PBEsol gives NbNi₆IrPt₃ZnAl₈ (space group Imm2, #44) a density of 9.72 g/cm³, an energy above competing phases of 56 meV/atom and a states at Fermi level of 0.48 per eV per atom.

r²SCAN predicts that Ag₈Al₆RhHfF₃₂ (space group P-1, #2) has a density of 5.25 g/cm³, an energy above competing phases of 64 meV/atom and a cohesive energy of 4.57 eV/atom.

r2SCAN+U gives Cs₃TlMo₂(SO₄)₆ (space group P-3, #147) a density of 3.93 g/cm³ and an energy above competing phases of 2 meV/atom.

r²SCAN gives Ti6ReOs4Bi (space group P4/nmm) a density of 11.60 g/cm³, a cohesive energy of 6.44 eV/atom and a states at Fermi level of 0.366 per eV per atom.

r2SCAN+rVV10 gives CsAs₂Se₃ (space group Pnma, #62) a density of 4.69 g/cm³, an energy above competing phases of -17 meV/atom and a cohesive energy of 3.06 eV/atom.

r2SCAN+rVV10 gives Ta4HgSe (space group Pmma) a density of 14.81 g/cm³, an energy above competing phases of 113 meV/atom, a cohesive energy of 6.30 eV/atom and a states at Fermi level of 0.69 per eV per atom.

r²SCAN predicts that half-Heusler TiRhSb has a density of 7.96 g/cm³ and a cohesive energy of 5.16 eV/atom.

r²SCAN gives Sr2Ni2SiP (space group Cmc21) a density of 4.59 g/cm³, an energy above competing phases of 50 meV/atom, a cohesive energy of 4.27 eV/atom and a states at Fermi level of 0.52 per eV per atom.

r2SCAN+rVV10 gives Ag2BeSiSeS3 (space group Pc) a density of 4.50 g/cm³, an energy above competing phases of 38 meV/atom and a cohesive energy of 3.97 eV/atom.

r²SCAN gives Ca₂Ru₃O₈ (space group R3m, #160) a density of 5.19 g/cm³, an energy above competing phases of 42 meV/atom and a cohesive energy of 5.35 eV/atom.

r²SCAN gives UB₆O₁₂ (space group P-1, #2) a density of 3.45 g/cm³, an energy above competing phases of 32 meV/atom and a cohesive energy of 6.71 eV/atom.

r2SCAN+rVV10 gives ordered In₀.₂₅Al₀.₇₅Sb (space group Pmn2₁, #31) a density of 4.66 g/cm³, an energy above competing phases of 8 meV/atom and a cohesive energy of 3.35 eV/atom.

r²SCAN gives ordered Hg₀.₂Zn₀.₈S (space group I-4, #82) a density of 5.00 g/cm³, an energy above competing phases of 13 meV/atom and a cohesive energy of 2.92 eV/atom.

r2SCAN+rVV10 predicts that KLiBa2(O2)F4 (space group Cmc21) has a density of 4.21 g/cm³, an energy above competing phases of 165 meV/atom and a cohesive energy of 4.63 eV/atom.

r2SCAN+rVV10 gives RbMoO3 (space group Pm-3m) a density of 6.16 g/cm³, an energy above competing phases of 58 meV/atom, a cohesive energy of 5.27 eV/atom and a states at Fermi level of 0.22 per eV per atom.

r2SCAN+D4 gives Al₂HfS₄ (space group P6₃/mmc, #194) a density of 4.24 g/cm³, an energy above competing phases of 63 meV/atom and a states at Fermi level of 0.09 per eV per atom.

r²SCAN predicts that KLaFe2Co2As4 (space group P-4m2) has a density of 5.94 g/cm³, an energy above competing phases of 87 meV/atom, a cohesive energy of 4.06 eV/atom and a states at Fermi level of 0.25 per eV per atom.

r2SCAN+U gives CoVO₄ (space group C2/m, #12) a density of 4.54 g/cm³ and an energy above competing phases of 38 meV/atom.

r2SCAN+rVV10 predicts that PbVO₃(OH) (space group Pc, #7) has a density of 5.47 g/cm³, an energy above competing phases of 29 meV/atom and a cohesive energy of 5.06 eV/atom.

r²SCAN gives AgMg₂InS₄ (space group Pmn2₁, #31) a density of 3.51 g/cm³, an energy above competing phases of 14 meV/atom and a cohesive energy of 3.68 eV/atom.

r2SCAN+rVV10 gives Bi₂NbO₄Cl₃ (space group P2₁/m, #11) a density of 6.08 g/cm³, an energy above competing phases of 45 meV/atom and a cohesive energy of 4.62 eV/atom.

In the lab, InTe (I4/mcm) shows a density of 6.29 g/cm³ (298 K). r2SCAN+rVV10 predicts that indium monotelluride (space group Fm-3m, #225) has a density of 6.79 g/cm³, an energy above competing phases of 48 meV/atom, a cohesive energy of 2.97 eV/atom and a states at Fermi level of 0.45 per eV per atom.

rev-vdW-DF2 gives Bi₅Zr₅Se₁₆ (space group Cm, #8) a density of 6.53 g/cm³ and a states at Fermi level of 0.29 per eV per atom.

r²SCAN predicts that CsRh₆Al₄Bi₂ (space group P4/mmm, #123) has a density of 8.35 g/cm³, a cohesive energy of 4.84 eV/atom and a states at Fermi level of 0.342 per eV per atom.